DFT results

crystal & space group & system & functional & result \\
\hline
Ni$_{2}$AgCuIn$_{8}$ & P422 & Co replacing Ni (Co$_\text{Ni}$) (site 2 of 2), 1 in 4 & GGA-PBEsol & substitution energy 0.5 eV \\
La$_{3}$Pt$_{7}$Ag$_{2}$ & C2/m & neutral La vacancy (V$_\text{La}$) (20-fold site), 36-atom cell & r²SCAN & electronic DOS in a window of about ±0.4 eV centered on the Fermi energy 0.514 states/eV per atom \\
SiO2 & P1 & S substituting for O (site 8 of 8), 1 in 40 & GGA-PBEsol & substitution energy 3.7 eV \\
FeCo2NiSe6 & R3 & neutral Ni-on-Co antisite (site 1 of 2), 30-atom cell & r²SCAN & average outward displacement of the defect's nearest neighbors 0.026 Å; maximum host-atom displacement Δr$_{max}$ 0.033 Å \\